Relaxed structures from a DFT study of a Si vacancy near the interface of HfO2/SiO2 on Si0.75Ge0.25(001) strained to Si

They can include metastable forms and reference structures, such as a clean host or a free molecule. Learned potentials proposed many of the starting structures, and made any amorphous part.

A periodic cell (Ge22H4Hf33O130Si99, charge +2), relaxed in r2SCAN:
288
Lattice="10.8885 0 0 0 10.8885 0 1.0626 -0.3853 38.1647" pbc="T T T"
O 8.425 8.108 0.194
Si 9.532 9.293 0.21
Si 4.144 3.969 0.293
Si 2.066 7.065 0.258
Si 4.16 9.375 0.267
Si 1.549 1.734 0.397
Si 7.601 1.808 0.42
Si 9.185 3.625 0.45
Si 7.218 7.076 0.478
O 3.064 2.617 0.602
Ge 2.709 10.794 1.443
Si 5.845 2.886 1.537
Si 0.318 8.154 1.496
Si 8.564 0.086 1.654
Ge 8.306 5.397 1.746
Si 3.09 5.575 1.687
Ge 0.062 2.838 1.81
Ge 5.685 8.404 1.822
Si 3.881 1.806 2.218
Si 9.827 6.817 2.916
Ge 1.53 4.321 3.002
Si 1.549 9.475 3.031
Si 4.401 6.876 3.129
Si 9.809 1.309 3.18
Si 6.985 4.077 3.186
Ge 7.084 9.917 3.252
Ge 2.924 2.74 4.245
Ge 8.436 8.182 4.369
Si 3.025 8.254 4.438
Si 8.271 2.559 4.462
Si 0.152 5.533 4.472
Si 5.684 5.478 4.505
Si 0.272 10.821 4.474
Si 6.815 0.856 5.431
Si 1.642 1.333 5.745
Si 4.318 4.02 5.691
Si 1.634 6.825 5.742
Si 9.702 4.013 5.758
Si 7.079 6.811 5.823
Si 9.825 9.444 5.802
Si 4.443 9.653 5.793
Ge 5.644 2.488 6.96
Si 2.999 0.019 7.149
Si 0.237 2.682 7.109
Ge 2.95 5.379 7.119
Ge 8.325 10.786 7.064
Si 8.421 5.407 7.161
Ge 0.249 8.071 7.198
Si 5.671 8.166 7.164
Si 9.722 1.306 8.429
Ge 6.995 3.97 8.422
Si 1.562 4.038 8.514
Si 4.338 6.736 8.503
Ge 1.616 9.524 8.521
Si 4.319 1.324 8.56
Si 9.745 6.728 8.585
Si 7.039 9.457 8.566
Si 11.025 -0.053 9.863
Si 5.711 -0.03 9.915
Ge 8.374 2.622 9.909
Si 2.969 2.742 9.883
Si 5.647 5.351 9.884
Si 11.123 5.382 9.932
Ge 2.994 8.112 9.934
Si 8.386 8.105 9.941
Si 1.554 1.331 11.08
Si 9.711 4.048 11.244
Si 6.997 6.728 11.245
Si 4.323 4.051 11.339
Si 1.584 6.748 11.3
Si 4.397 9.494 11.262
Si 9.713 9.482 11.328
Si 7.017 1.282 11.373
Ge 2.955 0.037 12.493
Ge 11.067 2.591 12.537
Si 5.679 2.673 12.748
Ge 8.342 5.397 12.694
Si 2.993 5.479 12.689
Ge 5.699 8.105 12.729
Si 11.113 8.119 12.664
Si 8.349 -0.091 12.779
Ge 1.564 4.025 13.855
Si 1.649 9.531 13.861
Si 4.288 1.28 14.045
Si 9.769 1.255 14.045
Si 9.754 6.788 14.055
Si 6.987 4.038 14.164
Si 4.238 6.859 14.175
Ge 7.041 9.455 14.32
Si 2.641 2.461 15.229
Si 10.929 5.157 15.234
Si 0.549 0.116 15.299
Si 8.716 2.901 15.337
Si 3.259 8.724 15.36
Si 5.067 10.371 15.378
Si 5.838 5.706 15.458
Si 8.271 7.774 15.628
O 1.57 1.323 15.698
O 9.829 4.039 15.766
O 7.079 6.69 15.852
H 0.818 5.764 16.331
O 3.05 3.268 16.563
O 8.195 2.127 16.667
O 11.197 10.19 16.694
H 5.332 -0.074 16.775
O 2.483 8.617 16.821
O 5.098 5.394 16.866
O 8.913 8.029 17.107
Si 1.28 9.322 17.697
O 6.499 3.549 17.965
Si 2.59 3.34 18.125
O 10.034 5.867 18.134
Si 7.86 2.689 18.163
O 1.072 3.949 18.226
Si 5.323 4.62 18.272
Si 9.79 7.452 18.37
O 11.227 8.198 18.366
O 9.235 3.432 18.633
O 2.668 1.853 18.718
O 3.84 4.165 18.774
Si 10.505 4.457 18.818
O 1.954 10.234 18.839
O 7.403 1.506 19.132
O 5.955 5.536 19.439
Si 2.054 0.73 19.695
O 9.005 7.71 19.782
O 11.44 1.252 20.043
O 6.642 10.069 20.143
Si 7.506 0.542 20.422
O 10.72 4.72 20.379
O 9.107 0.263 20.578
O 2.917 0.559 21.038
Si 6.379 5.179 20.97
Si 10.369 1.026 21.213
O 7.824 4.521 21.232
Si 9.191 7.985 21.383
Hf 5.979 8.803 21.488
O 5.271 4.153 21.597
O 6.372 6.658 21.655
O 10.364 8.951 21.719
O 7.061 1.209 21.813
O 3.24 5.754 21.826
O 10.015 2.416 22.048
Hf 9.705 4.461 22
O 4.127 8.23 22.03
O 9.313 6.577 22.236
O 7.851 8.569 22.203
O 2.841 3.137 22.325
O 1.532 7.691 22.313
Si 3.876 4.362 22.358
O 11.014 0.276 22.498
Si 2.998 7.183 22.53
O 5.372 10.282 22.745
Hf 3.133 1.036 22.956
O 11.277 4.815 23.307
Hf 0.676 9.231 23.279
Hf 7.567 6.643 23.491
O 2.564 9.955 23.451
Hf 6.56 0.854 23.705
O 4.886 1.964 23.748
O 1.57 1.817 23.893
O 3.825 4.598 24.015
O 6.453 5.018 23.984
Hf 10.416 1.543 24.117
O 8.844 4.866 24.107
O 8.39 1.99 24.168
O 3.332 7.21 24.206
O 5.863 7.625 24.184
Hf 1.828 3.832 24.338
Hf 4.417 9.199 24.293
O 11.441 7.833 24.82
Hf 10.411 6.036 24.896
O 8.709 7.457 24.947
O 10.617 10.611 24.9
Hf 5.019 5.934 25.143
O 6.193 10.156 25.064
O 3.69 0.349 25.218
Hf 7.485 3.614 25.177
O 10.978 3.077 25.421
O 1.359 5.485 25.629
O 6.562 1.682 25.713
Hf 4.521 2.215 25.882
O 2.693 3.02 26.067
O 5.568 4.025 26.097
Hf 2.132 7.326 26.17
O 3.691 8.78 26.192
O 6.67 6.294 26.489
O 3.737 6.033 26.671
O 8.581 9.78 26.684
O 9.768 6.006 26.771
Hf 6.801 -0.231 26.924
Hf 8.276 7.599 26.942
O 1.43 0.789 27.026
O 1.257 9.132 27.03
Hf 10.499 10.434 26.951
O 7.97 3.771 27.073
Hf 2.998 10.488 27.059
O 9.899 1.466 27.208
Hf 0.912 2.729 27.318
O 4.659 0.913 27.521
O 6.473 8.835 27.733
Hf 6.482 4.935 28.052
O 1.906 6.905 28.231
O 9.955 7.957 28.179
O 7.234 1.148 28.365
O 10.363 3.928 28.377
Hf 8.846 2.512 28.541
O 2.214 3.799 28.492
O 4.877 3.686 28.625
Hf 3.352 5.481 28.648
O 8.004 6.182 28.71
Hf 9.936 5.876 28.906
O 5.191 6.408 29.015
O 2.757 9.72 29.022
O 10.595 10.345 29.044
Hf 0.817 8.53 29.134
Hf 5.562 1.892 29.366
O 0.898 1.883 29.529
O 7.267 3.49 29.575
Hf 5.728 8.347 29.554
O 5.363 10.5 29.832
O 3.698 1.525 30.087
O 11.034 6.971 30.292
O 9.245 1.901 30.446
Hf 2.326 2.99 30.373
O 2.872 5.138 30.546
O 7.339 8.203 30.541
Hf 10.869 0.511 30.743
Hf 3.556 10.375 30.684
O 9.505 4.686 30.925
O 0.933 9.392 31.048
O 4.376 8.495 31.081
O 5.828 2.524 31.417
Hf 7.896 3.278 31.55
O 1.917 0.891 31.797
O 1.026 3.723 31.835
Si 10.549 4.543 32.138
Si 7.678 8.439 32.1
O 3.481 3.419 32.251
O 7.061 4.955 32.289
Hf 11.135 7.906 32.288
O 9.859 0.103 32.444
O 2.366 7.249 32.437
O 9.145 7.899 32.382
O 7.421 9.995 32.447
Hf 2.484 5.223 32.603
Si 4.808 2.634 32.683
O 7.803 1.753 32.817
O 11.207 5.857 32.795
O 3.19 9.876 32.902
O 6.485 7.628 32.95
Si 8.38 0.274 33.062
O 4.231 1.17 33.114
O 4.7 5.98 33.127
Hf 4.027 7.987 33.127
Si 2.722 0.514 33.175
O 9.739 3.655 33.272
Si 6.348 5.978 33.278
O 5.431 3.352 34.025
O 11.182 8.731 34.111
O 1.9 0.835 34.507
O 2.397 5.197 34.583
O 8.223 0.073 34.691
O 7.127 5.883 34.726
Si 9.941 3.493 34.912
O 3.377 7.627 35.004
O 11.478 2.953 35.266
O 8.79 2.514 35.461
O 3.476 2.589 35.526
Si 5.096 2.818 35.527
O 9.55 4.936 35.533
O 9.229 7.505 35.458
Si 10.742 8.149 35.53
Si 1.935 2.046 35.581
Si 2.405 6.452 35.588
Si 7.8 1.248 35.7
O 6.191 1.615 35.727
Si 8.425 6.117 35.677
O 11.791 6.981 35.929
O 5.317 3.783 36.843
O 10.821 9.238 36.79
O 1.91 1.431 37.098
O 2.83 5.86 37.065
O 8.142 0.738 37.2
O 7.792 6.115 37.199
H 5.879 9.609 37.256
H 10.829 3.729 37.355
O 4.226 7.795 37.953

A periodic cell (Ge22H4Hf33O130Si99, charge +2), relaxed in r2SCAN:
288
Lattice="10.8885 0 0 0 10.8885 0 1.0626 -0.3853 38.1647" pbc="T T T"
O 2.803 2.847 0.099
Si 4.046 3.895 0.199
O 8.379 8.139 0.206
Si 9.496 9.311 0.211
Si 1.574 1.81 0.298
Si 2.054 7.093 0.269
Si 4.134 9.446 0.323
Si 7.515 1.825 0.458
Si 9.141 3.613 0.459
Si 7.196 7.077 0.468
Ge 2.829 0.096 1.544
Si 0.292 8.175 1.489
Si 5.69 2.783 1.617
Si 3.114 5.55 1.646
Si 8.514 0.099 1.678
Ge 8.287 5.407 1.735
Ge 0.061 2.807 1.767
Ge 5.653 8.383 1.824
Si 4.276 1.413 2.888
Si 9.825 6.809 2.905
Ge 1.595 4.235 2.951
Si 1.546 9.539 2.971
Si 6.933 4.082 3.137
Si 4.389 6.837 3.124
Si 9.814 1.315 3.166
Ge 7.017 9.92 3.267
Si 8.327 2.647 4.404
Ge 2.955 2.722 4.375
Si 0.179 5.479 4.432
Si 2.917 8.185 4.357
Ge 8.427 8.18 4.373
Si 5.671 5.46 4.519
Si 0.273 10.83 4.466
Si 6.956 1.048 5.46
Si 1.59 6.791 5.744
Si 1.592 1.352 5.791
Si 9.716 4.044 5.762
Si 4.306 4.06 5.774
Si 7.067 6.808 5.817
Si 9.812 9.465 5.787
Si 4.182 9.422 5.894
Ge 5.653 2.507 6.981
Si 0.208 2.7 7.143
Ge 8.351 10.806 7.079
Si 2.968 0.05 7.17
Ge 2.932 5.415 7.159
Si 8.415 5.421 7.16
Ge 0.221 8.078 7.181
Si 5.673 8.144 7.183
Ge 7.018 3.979 8.448
Si 9.726 1.317 8.472
Si 1.552 4.051 8.538
Ge 1.609 9.495 8.53
Si 4.332 1.325 8.573
Si 4.324 6.738 8.556
Si 9.735 6.738 8.593
Si 7.028 9.486 8.559
Si 11.037 -0.05 9.878
Si 5.708 -0.026 9.932
Ge 8.376 2.626 9.936
Si 2.969 2.744 9.886
Si 5.654 5.349 9.899
Si 11.112 5.395 9.945
Si 8.373 8.12 9.938
Ge 2.992 8.122 9.964
Si 1.557 1.338 11.098
Si 9.708 4.061 11.268
Si 6.995 6.744 11.257
Si 1.574 6.753 11.32
Si 4.391 9.51 11.287
Si 9.71 9.487 11.333
Si 7.013 1.289 11.391
Si 4.32 4.052 11.352
Ge 2.958 0.054 12.51
Ge 11.062 2.598 12.542
Ge 8.34 5.415 12.701
Si 2.991 5.481 12.696
Ge 5.693 8.113 12.737
Si 11.106 8.128 12.676
Si 8.347 -0.083 12.789
Si 5.672 2.679 12.762
Ge 1.565 4.024 13.865
Si 1.647 9.542 13.868
Si 4.289 1.286 14.069
Si 9.767 1.261 14.056
Si 9.754 6.796 14.07
Si 6.986 4.049 14.169
Si 4.236 6.862 14.184
Ge 7.041 9.457 14.329
Si 2.641 2.466 15.24
Si 10.931 5.161 15.238
Si 0.547 0.123 15.307
Si 8.712 2.91 15.339
Si 3.256 8.726 15.364
Si 5.066 10.371 15.389
Si 5.835 5.711 15.465
Si 8.268 7.78 15.636
O 1.569 1.329 15.709
O 9.828 4.044 15.768
O 7.076 6.696 15.858
H 0.824 5.766 16.334
O 3.046 3.281 16.57
O 8.186 2.136 16.665
O 11.192 10.193 16.698
H 5.333 -0.08 16.787
O 2.477 8.618 16.822
O 5.095 5.396 16.87
O 8.91 8.038 17.112
Si 1.277 9.325 17.701
O 6.486 3.545 17.973
Si 2.585 3.348 18.133
O 10.031 5.872 18.131
Si 7.853 2.692 18.165
O 1.064 3.951 18.228
Si 5.317 4.624 18.279
Si 9.787 7.457 18.374
O 11.224 8.202 18.371
O 9.227 3.438 18.631
O 2.669 1.859 18.72
O 3.832 4.176 18.782
Si 10.498 4.463 18.819
O 1.957 10.24 18.836
O 7.404 1.501 19.127
O 5.956 5.541 19.44
Si 2.055 0.734 19.696
O 9 7.711 19.784
O 11.441 1.255 20.04
O 6.644 10.066 20.138
Si 7.508 0.539 20.418
O 10.715 4.727 20.379
O 9.11 0.263 20.57
O 2.919 0.559 21.036
Si 6.38 5.181 20.971
Si 10.369 1.028 21.21
O 7.824 4.52 21.229
Si 9.189 7.987 21.384
Hf 5.98 8.804 21.488
O 5.271 4.155 21.593
O 6.375 6.661 21.654
O 10.366 8.952 21.714
O 7.064 1.206 21.808
O 3.24 5.754 21.823
O 10.015 2.417 22.044
Hf 9.703 4.461 22.002
O 4.127 8.23 22.023
O 9.311 6.579 22.235
O 7.852 8.573 22.205
O 2.842 3.137 22.321
O 1.532 7.691 22.309
Si 3.877 4.362 22.355
O 11.013 0.276 22.494
Si 2.998 7.183 22.526
O 5.37 10.285 22.741
Hf 3.135 1.036 22.955
O 11.278 4.817 23.303
Hf 0.676 9.231 23.277
O 2.564 9.954 23.447
Hf 7.568 6.646 23.492
Hf 6.562 0.855 23.702
O 4.888 1.965 23.743
O 1.571 1.817 23.888
O 3.825 4.599 24.012
O 6.455 5.02 23.979
Hf 10.417 1.543 24.115
O 8.845 4.868 24.104
O 8.391 1.992 24.162
O 3.333 7.212 24.202
O 5.863 7.628 24.181
Hf 1.828 3.832 24.334
Hf 4.417 9.2 24.291
O 11.444 7.833 24.817
Hf 10.413 6.037 24.895
O 8.713 7.459 24.944
O 10.618 10.61 24.894
Hf 5.02 5.934 25.14
O 6.195 10.157 25.059
O 3.69 0.349 25.21
Hf 7.486 3.615 25.173
O 10.979 3.079 25.416
O 1.362 5.485 25.627
O 6.564 1.682 25.707
Hf 4.523 2.216 25.876
O 2.695 3.019 26.062
O 5.569 4.025 26.09
Hf 2.134 7.326 26.17
O 3.693 8.782 26.189
O 6.675 6.293 26.481
O 3.74 6.034 26.669
O 8.583 9.782 26.68
O 9.77 6.007 26.769
Hf 6.801 -0.232 26.92
Hf 8.279 7.601 26.939
Hf 10.501 10.435 26.946
O 1.432 0.79 27.017
O 1.258 9.132 27.026
O 7.973 3.772 27.068
Hf 2.997 10.489 27.055
O 9.901 1.468 27.199
Hf 0.914 2.73 27.315
O 4.663 0.911 27.511
O 6.48 8.83 27.724
Hf 6.486 4.936 28.047
O 1.91 6.908 28.23
O 9.955 7.957 28.179
O 7.239 1.15 28.355
O 10.365 3.93 28.372
Hf 8.851 2.512 28.537
O 2.218 3.8 28.486
O 4.88 3.689 28.616
Hf 3.355 5.483 28.649
O 8.003 6.186 28.707
Hf 9.934 5.875 28.906
O 5.196 6.407 29.013
O 2.751 9.727 29.019
O 10.595 10.345 29.035
Hf 0.814 8.528 29.133
Hf 5.569 1.898 29.355
O 0.893 1.885 29.516
Hf 5.743 8.343 29.548
O 7.272 3.491 29.568
O 5.376 10.497 29.814
O 3.704 1.528 30.068
O 11.034 6.966 30.289
O 9.244 1.897 30.442
Hf 2.323 2.985 30.366
O 2.869 5.135 30.545
O 7.354 8.214 30.539
Hf 10.868 0.508 30.736
Hf 3.573 10.378 30.668
O 9.507 4.68 30.924
O 0.913 9.386 31.046
O 4.383 8.492 31.063
O 5.833 2.518 31.403
Hf 7.898 3.27 31.548
O 1.921 0.888 31.762
O 1.027 3.714 31.835
Si 10.55 4.534 32.137
Si 7.682 8.435 32.102
O 3.481 3.411 32.24
O 7.058 4.949 32.279
Hf 11.134 7.898 32.288
O 9.863 0.103 32.441
O 2.368 7.242 32.427
O 9.144 7.886 32.39
O 7.428 9.988 32.463
Hf 2.486 5.215 32.606
Si 4.809 2.624 32.666
O 7.803 1.745 32.817
O 11.209 5.849 32.795
O 6.479 7.622 32.935
O 3.184 9.869 32.872
Si 8.388 0.27 33.07
Si 2.722 0.508 33.143
O 4.234 1.153 33.075
O 4.698 5.973 33.121
Hf 4.031 7.985 33.107
O 9.735 3.647 33.27
Si 6.347 5.972 33.269
O 5.427 3.339 34.006
O 11.184 8.726 34.112
O 1.889 0.836 34.459
O 2.399 5.22 34.587
O 8.246 0.071 34.702
O 7.133 5.885 34.711
Si 9.939 3.483 34.911
O 3.388 7.65 34.991
O 11.477 2.945 35.261
O 8.78 2.514 35.466
O 3.471 2.577 35.517
Si 5.101 2.809 35.513
O 9.554 4.931 35.529
O 9.236 7.498 35.461
Si 10.743 8.154 35.534
Si 1.928 2.014 35.568
Si 2.42 6.479 35.586
Si 7.789 1.245 35.7
O 6.175 1.577 35.688
Si 8.427 6.11 35.668
O 11.809 7.007 35.951
O 5.455 3.8 36.782
O 10.794 9.249 36.794
O 1.832 1.305 37.041
O 2.873 5.901 37.06
O 8.106 0.759 37.218
O 7.787 6.114 37.189
H 10.768 3.687 37.347
H 5.881 9.617 37.296
O 4.154 7.897 38.025

A periodic cell (Ge22H4Hf33O130Si99, charge +2), relaxed in r2SCAN:
288
Lattice="10.8885 0 0 0 10.8885 0 1.0626 -0.3853 38.1647" pbc="T T T"
O 2.88 8.6 0.064
O 2.714 2.798 0.183
O 8.309 8.146 0.163
Si 9.496 9.261 0.171
Si 4.046 3.71 0.333
Si 2.076 7.187 0.313
Si 1.472 1.776 0.38
Si 7.153 7.034 0.363
Si 7.436 1.753 0.508
Si 9.001 3.585 0.455
Si 4.017 9.669 0.567
Si 0.225 8.119 1.503
Si 8.568 0.049 1.601
Si 3.119 5.534 1.612
Ge 8.184 5.392 1.728
Ge 5.575 8.253 1.661
Ge 10.814 2.837 1.765
Si 5.636 2.465 1.888
Ge 2.697 0.322 1.96
Ge 1.519 4.255 2.892
Si 9.758 6.761 2.907
Ge 7.054 9.662 2.934
Si 1.413 9.511 3.033
Si 6.864 4.037 3.147
Si 4.332 6.829 3.112
Si 9.731 1.315 3.186
Si 5.639 0.305 4.109
Ge 2.795 2.471 4.053
Ge 8.36 8.132 4.341
Si 0.186 5.521 4.414
Si 2.893 8.232 4.368
Si 8.344 2.747 4.455
Si 5.592 5.43 4.508
Si 0.146 10.814 4.514
Si 4.178 3.927 5.589
Si 4.298 9.702 5.593
Si 6.961 1.379 5.714
Si 1.56 6.855 5.728
Si 1.516 1.343 5.759
Si 9.732 4.126 5.767
Si 6.982 6.81 5.794
Si 9.665 9.473 5.79
Ge 8.292 -0.02 7.131
Si 2.949 0.06 7.104
Ge 5.564 2.701 7.097
Si 11.072 2.741 7.138
Ge 2.88 5.379 7.055
Si 5.607 8.26 7.061
Si 8.376 5.481 7.156
Ge 11.048 8.131 7.167
Si 4.284 6.802 8.414
Si 9.699 1.363 8.472
Si 1.52 4.089 8.523
Ge 6.952 4.115 8.485
Si 6.946 9.521 8.54
Ge 1.562 9.57 8.486
Si 4.256 1.367 8.552
Si 9.691 6.794 8.585
Si 5.641 0.02 9.918
Si 11.011 0.001 9.878
Ge 8.315 2.686 9.925
Si 2.921 2.786 9.887
Si 11.067 5.436 9.929
Si 5.593 5.483 9.895
Ge 2.935 8.141 9.896
Si 8.321 8.18 9.923
Si 1.522 1.385 11.102
Si 9.665 4.1 11.248
Si 4.335 9.526 11.247
Si 4.281 4.12 11.322
Si 1.535 6.797 11.291
Si 6.949 6.819 11.256
Si 9.665 9.542 11.316
Si 6.961 1.33 11.371
Ge 2.913 0.077 12.501
Ge 11.025 2.644 12.548
Si 5.628 2.733 12.741
Si 2.946 5.53 12.686
Ge 8.291 5.454 12.694
Ge 5.651 8.175 12.748
Si 11.062 8.17 12.654
Si 8.304 -0.036 12.779
Ge 1.53 4.072 13.863
Si 1.603 9.572 13.862
Si 4.251 1.321 14.041
Si 9.733 1.3 14.047
Si 9.714 6.835 14.048
Si 6.946 4.082 14.159
Si 4.198 6.902 14.175
Ge 7.005 9.513 14.333
Si 2.606 2.501 15.232
Si 10.891 5.205 15.236
Si 0.51 0.157 15.309
Si 8.679 2.943 15.337
Si 3.221 8.765 15.358
Si 5.028 10.425 15.39
Si 5.802 5.747 15.465
Si 8.239 7.816 15.636
O 1.529 1.369 15.699
O 9.787 4.088 15.758
O 7.041 6.738 15.841
H 0.775 5.819 16.332
O 3.04 3.296 16.563
O 8.165 2.16 16.661
O 11.167 10.229 16.702
H 5.28 -0.022 16.79
O 2.446 8.646 16.814
O 5.082 5.425 16.878
O 8.888 8.048 17.113
Si 1.253 9.354 17.701
O 6.474 3.563 17.971
Si 2.578 3.363 18.128
O 10.022 5.888 18.137
Si 7.842 2.709 18.167
O 1.056 3.966 18.211
Si 5.309 4.644 18.283
Si 9.77 7.471 18.376
O 11.201 8.227 18.366
O 9.221 3.453 18.622
O 2.669 1.875 18.715
O 3.822 4.196 18.778
Si 10.493 4.475 18.818
O 1.945 10.259 18.833
O 7.399 1.517 19.129
O 5.955 5.554 19.445
Si 2.061 0.75 19.698
O 8.987 7.721 19.787
O 0.564 1.276 20.05
O 6.659 10.068 20.133
Si 7.52 0.544 20.414
O 10.723 4.726 20.376
O 9.123 0.272 20.552
O 2.935 0.563 21.029
Si 6.398 5.184 20.971
Si 10.376 1.032 21.212
O 7.841 4.519 21.215
Si 9.198 7.988 21.388
Hf 6 8.805 21.486
O 5.293 4.152 21.591
O 6.399 6.661 21.659
O 10.386 8.942 21.704
O 7.084 1.203 21.809
O 3.262 5.747 21.821
Hf 9.717 4.459 22.005
O 4.152 8.222 22.029
O 10.025 2.417 22.05
O 9.321 6.577 22.233
O 7.867 8.58 22.215
O 2.866 3.13 22.322
O 1.555 7.686 22.303
Si 3.899 4.357 22.357
O 11.013 0.268 22.492
Si 3.02 7.175 22.527
O 5.383 10.284 22.737
Hf 3.161 1.026 22.954
O 11.3 4.808 23.301
Hf 0.694 9.222 23.273
O 2.58 9.948 23.441
Hf 7.586 6.64 23.5
Hf 6.584 0.847 23.703
O 4.912 1.96 23.747
O 1.591 1.803 23.88
O 3.847 4.593 24.012
O 6.477 5.008 23.979
Hf 10.437 1.531 24.121
O 8.867 4.859 24.101
O 8.413 1.982 24.165
O 3.353 7.202 24.202
O 5.884 7.616 24.193
Hf 1.851 3.819 24.333
Hf 4.437 9.191 24.289
O 11.468 7.818 24.81
Hf 10.438 6.024 24.896
O 8.74 7.446 24.948
O 10.643 10.594 24.892
O 6.224 10.144 25.049
Hf 5.044 5.919 25.147
O 3.719 0.332 25.204
Hf 7.509 3.604 25.177
O 11.007 3.067 25.417
O 1.387 5.472 25.625
O 6.589 1.667 25.709
Hf 4.548 2.198 25.883
O 2.72 3.003 26.058
O 5.593 4.007 26.092
Hf 2.161 7.309 26.167
O 3.72 8.767 26.186
O 6.709 6.263 26.484
O 3.766 6.018 26.672
O 8.61 9.762 26.682
O 9.795 5.984 26.77
Hf 6.828 -0.25 26.914
Hf 8.307 7.579 26.943
Hf 10.528 10.416 26.944
O 1.459 0.772 27.01
O 1.282 9.111 27.021
O 8 3.746 27.073
Hf 3.024 10.472 27.053
O 9.93 1.448 27.192
Hf 0.946 2.712 27.318
O 4.691 0.887 27.511
O 6.501 8.806 27.705
Hf 6.515 4.909 28.056
O 1.944 6.892 28.229
O 9.98 7.931 28.183
O 7.27 1.124 28.352
O 10.394 3.904 28.37
Hf 8.881 2.484 28.537
O 2.25 3.784 28.487
O 4.914 3.66 28.624
Hf 3.384 5.468 28.658
O 8.031 6.158 28.716
Hf 9.963 5.845 28.909
O 5.232 6.383 29.01
O 2.773 9.715 29.009
O 10.629 10.324 29.032
Hf 0.843 8.504 29.126
Hf 5.609 1.872 29.372
O 0.935 1.863 29.518
Hf 5.785 8.324 29.534
O 7.303 3.449 29.577
O 5.412 10.476 29.811
O 3.741 1.504 30.073
O 11.074 6.931 30.281
O 9.28 1.858 30.439
Hf 2.368 2.965 30.37
O 7.407 8.218 30.512
O 2.907 5.109 30.552
Hf 10.911 0.48 30.737
Hf 3.602 10.357 30.657
O 9.551 4.641 30.925
O 4.405 8.459 31.021
O 0.95 9.354 31.038
O 5.872 2.475 31.433
Hf 7.945 3.213 31.558
O 1.957 0.862 31.773
O 1.077 3.675 31.842
Si 10.595 4.488 32.138
Si 7.731 8.402 32.081
O 3.53 3.387 32.246
O 7.079 4.897 32.237
Hf 11.181 7.852 32.273
O 9.909 0.067 32.44
O 2.408 7.205 32.414
O 9.187 7.838 32.37
O 7.476 9.944 32.479
Hf 2.533 5.181 32.628
Si 4.85 2.601 32.703
O 7.844 1.693 32.833
O 11.249 5.802 32.805
O 3.24 9.843 32.835
O 6.511 7.579 32.882
Si 8.441 0.223 33.085
O 4.263 1.135 33.109
O 4.735 5.94 33.096
Hf 4.086 7.958 33.061
Si 2.762 0.471 33.151
O 9.779 3.567 33.247
Si 6.383 5.931 33.224
O 5.43 3.318 34.066
O 11.24 8.69 34.087
O 1.935 0.754 34.482
O 2.493 5.229 34.612
O 7.199 5.842 34.643
O 8.322 0.016 34.718
Si 9.981 3.401 34.894
O 3.455 7.69 34.948
O 11.514 2.865 35.262
O 9.304 7.436 35.413
O 8.804 2.461 35.465
O 9.627 4.874 35.461
Si 10.8 8.11 35.506
O 6.192 1.465 35.606
Si 1.953 1.923 35.604
O 3.492 2.499 35.576
Si 5.126 2.71 35.559
Si 8.498 6.045 35.592
Si 2.515 6.518 35.576
Si 7.809 1.187 35.696
O 11.885 6.987 35.941
O 10.819 9.2 36.76
O 5.525 3.573 36.916
O 1.817 1.221 37.077
O 7.843 6.008 37.094
O 3.052 6.05 37.055
O 8.036 0.745 37.239
H 10.636 3.616 37.331
H 5.634 9.991 37.55
